According to r²SCAN, orthorhombic U₂CrSrN₅ in #71 has a density of 9.42 g/cc, a ΔE vs. competing phases of -8 meV/atom and a cohesive energy of 5.86 eV per atom.
According to GGA-PBE, VCoSb in F-43m has a formation energy per atom of -0.17 eV per atom.
At the r²SCAN level, orthorhombic Os₂YbSi in #63 shows a density of 14.91 g/cc, a ΔE vs. competing phases of 243 meV/atom, a cohesive energy of 6.00 eV per atom and a total DOS at the Fermi energy of 0.92 per eV per atom.
At the LDA against the same mixture level, Cs3Zr2Cl9 in R-3c (compare: mixture) shows a LDA decomposition energy (compound minus competing-phase mixture) of 7 meV/atom.